MACE-MPA-0 (machine-learned potential) gives ferroelectric LiNbO3 [R3c] a minimum optical phonon frequency ω$_{min}$ at the Γ point (imaginary modes negative) of 128.9 cm⁻¹.
DFT (PBE) gives Sc2ZrN2S2 [P-6m2] (on the lattice of In2ZrN2S2) a minimum optical phonon frequency ω$_{min}$ at the Γ point (imaginary modes negative) of -181.5 cm⁻¹.
DFT (PBE) predicts that rhombohedral Zn$_{2}$SSe [R3m, rhombohedral] has a minimum optical phonon frequency ω$_{min}$ at the Γ point (imaginary modes negative) of 47.32 cm⁻¹.
DFT (LDA) predicts that monoclinic GaInSb$_{2}$ [C2/m, monoclinic] has a minimum optical phonon frequency ω$_{min}$ at the Γ point (imaginary modes negative) of 28.31 cm⁻¹.
DFT (PBEsol) predicts that tetragonal CsY$_{2}$CAs [P4mm, tetragonal] has a minimum optical phonon frequency ω$_{min}$ at the Γ point (imaginary modes negative) of 43.11 cm⁻¹.
DFT (PBEsol) predicts that cubic ThGa$_{12}$ [Fm-3m, cubic] has a minimum optical phonon frequency ω$_{min}$ at the Γ point (imaginary modes negative) of -73.45 cm⁻¹.
MACE-MPA-0 (machine-learned potential) gives hexagonal TiC [P6$_{3}$mc, hexagonal] (constrained to the SnC lattice) a minimum optical phonon frequency ω$_{min}$ at the Γ point (imaginary modes negative) of -97.56 cm⁻¹.
DFT (PBE) gives SiSn [Pmma] (+1.5% biaxial strain in the (001) plane) a minimum optical phonon frequency ω$_{min}$ at the Γ point (imaginary modes negative) of 61.48 cm⁻¹.